With harmonic transition-state theory on r2SCAN+rVV10//rev-vdW-DF2, we obtain for the reaction cyclo[C(C(CH3)2)CHCHC(CH3)CHCH]* + O* → cyclo[C(C(CH2)(CH3))CHCHC(CH3)CHCH]* + OH* on Ru(0001) (remark: the same calculation in rev-vdW-DF2 missed its lab check on barriers) a log10 of the forward rate coefficient in s⁻¹ per surface site at 200 °C, for unit coverages of the reactants of -2.7, a log10 of the forward rate coefficient in s⁻¹ per surface site at 300 °C, for unit coverages of the reactants of 0.0, a log10 of the forward rate coefficient in s⁻¹ per surface site at 400 °C, for unit coverages of the reactants of 1.9 and a lg(k_rev/s⁻¹) at 300 °C, site-normalised, unit coverages of 1.3.
Calculations on the H-transfer step from adsorbed SiH3N(CH3)2 to the Mo(321) surface, SiH3N(CH3)2* → SiH2N(CH3)2* + H* with harmonic transition-state theory on rev-vdW-DF2 (remark: this method missed its lab check on barriers; it probably has a faster way to split) yield a 200 °C forward rate constant, log10(k/s⁻¹) of 13.0, a 300 °C forward rate constant, log10(k/s⁻¹) of 13.1, a 400 °C forward rate constant, log10(k/s⁻¹) of 13.1, a lg(k_rev/s⁻¹) at 300 °C, site-normalised, unit coverages of 5.9 and a log10 of the reactive uptake coefficient per gas-surface collision at T = 300 °C of 0.0.